{"compound": "AlH2Cp adsorbed on Al/Ni-terminated NiAl(110)", "method": "rev-vdW-DF2", "remark": "some starts fell apart, so it may be short-lived", "shortest bond from adsorbate Al to surface Ni [Å]": 2.35, "shortest bond from adsorbate Al to surface Al [Å]": 2.84, "shortest bond from adsorbate H to surface Ni [Å]": 1.54, "longest C-C bond length within the adsorbate [Å]": 1.46, "longest Al-C bond length within the adsorbate [Å]": 2.13, "longest Al-H bond length within the adsorbate [Å]": 1.91}